{"formula": "tetragonal As1 Ge3 La2 Ni4", "sg": "No. 99", "xc": "DFT (r2SCAN)", "absorption cross section per particle volume (C_abs/V) for a small sphere immersed in water, 400 to 700 nm [μm²/μm³]": 19, "absorption cross section per particle volume (C_abs/V) for a small sphere immersed in water, 700 to 1350 nm [μm²/μm³]": 8.9}
{"formula": "monoclinic Sc6 Se3 Si2 Te1", "sg": "No. 12", "xc": "DFT (r2SCAN)", "absorption cross section per particle volume (C_abs/V) for a small sphere immersed in water, 400 to 700 nm [μm²/μm³]": 17, "absorption cross section per particle volume (C_abs/V) for a small sphere immersed in water, 700 to 1350 nm [μm²/μm³]": 7.4}
{"formula": "Sr2Pd3GaAl4", "sg": "P-4m2", "xc": "DFT (r2SCAN)", "absorption cross section per particle volume (C_abs/V) for a small sphere immersed in water, 400 to 700 nm [μm²/μm³]": 29, "absorption cross section per particle volume (C_abs/V) for a small sphere immersed in water, 700 to 1350 nm [μm²/μm³]": 4.5}
{"formula": "cubic Nb6IrPt intermetallic", "sg": "No. 200", "xc": "DFT (r2SCAN)", "absorption cross section per particle volume (C_abs/V) for a small sphere immersed in water, 400 to 700 nm [μm²/μm³]": 9.4, "absorption cross section per particle volume (C_abs/V) for a small sphere immersed in water, 700 to 1350 nm [μm²/μm³]": 2.9}
{"formula": "Mg2ZrPt9", "sg": "P4/mmm", "xc": "DFT (r2SCAN)", "absorption cross section per particle volume (C_abs/V) for a small sphere immersed in water, 400 to 700 nm [μm²/μm³]": 9.7, "absorption cross section per particle volume (C_abs/V) for a small sphere immersed in water, 700 to 1350 nm [μm²/μm³]": 5.0}
{"formula": "tetragonal Sc3MgCo2 intermetallic", "sg": "No. 123", "xc": "DFT (r2SCAN)", "absorption cross section per particle volume (C_abs/V) for a small sphere immersed in water, 400 to 700 nm [μm²/μm³]": 16, "absorption cross section per particle volume (C_abs/V) for a small sphere immersed in water, 700 to 1350 nm [μm²/μm³]": 6.7}
{"formula": "trigonal Zr2NiCu3Al2 intermetallic", "sg": "No. 156", "xc": "DFT (r2SCAN)", "absorption cross section per particle volume (C_abs/V) for a small sphere immersed in water, 400 to 700 nm [μm²/μm³]": 12, "absorption cross section per particle volume (C_abs/V) for a small sphere immersed in water, 700 to 1350 nm [μm²/μm³]": 6.0}
{"formula": "monoclinic La8PtGa2 intermetallic", "sg": "No. 12", "xc": "DFT (r2SCAN)", "absorption cross section per particle volume (C_abs/V) for a small sphere immersed in water, 400 to 700 nm [μm²/μm³]": 16, "absorption cross section per particle volume (C_abs/V) for a small sphere immersed in water, 700 to 1350 nm [μm²/μm³]": 4.0}
{"formula": "tetragonal barium scandium palladium antimonide (Ba2ScPd3Sb4)", "sg": "No. 115", "xc": "r²SCAN+rVV10", "absorption cross section per particle volume (C_abs/V) for a small sphere immersed in water, 400 to 700 nm [μm²/μm³]": 16, "absorption cross section per particle volume (C_abs/V) for a small sphere immersed in water, 700 to 1350 nm [μm²/μm³]": 9.7}
{"formula": "rhombohedral vanadium palladium nitride (V2PdN)", "sg": "No. 160", "xc": "DFT (r2SCAN)", "absorption cross section per particle volume (C_abs/V) for a small sphere immersed in water, 400 to 700 nm [μm²/μm³]": 12, "absorption cross section per particle volume (C_abs/V) for a small sphere immersed in water, 700 to 1350 nm [μm²/μm³]": 3.3}
{"formula": "tetragonal TiFe3Rh4 intermetallic", "sg": "No. 123", "xc": "DFT (r2SCAN)", "absorption cross section per particle volume (C_abs/V) for a small sphere immersed in water, 400 to 700 nm [μm²/μm³]": 8.1, "absorption cross section per particle volume (C_abs/V) for a small sphere immersed in water, 700 to 1350 nm [μm²/μm³]": 3.2}
{"formula": "tetragonal V4WMo4 intermetallic", "sg": "No. 139", "xc": "DFT (r2SCAN)", "absorption cross section per particle volume (C_abs/V) for a small sphere immersed in water, 400 to 700 nm [μm²/μm³]": 10, "absorption cross section per particle volume (C_abs/V) for a small sphere immersed in water, 700 to 1350 nm [μm²/μm³]": 3.8}